Simulation summary

1. Co3Rh (P-6m2, #187): PBEsol D_calc 10.27 g/cc, mean NN distance 2.455 angstrom, a-axis length 2.550 angstrom, c-axis lattice parameter 8.029 angstrom, ⟨d⟩ from the Rh site to its 12 NNs 2.554 angstrom
2. NbAg (P4/mmm), +1.5% biaxial strain in the (001) plane: PBEsol cell volume per atom 17.0 Å^3/atom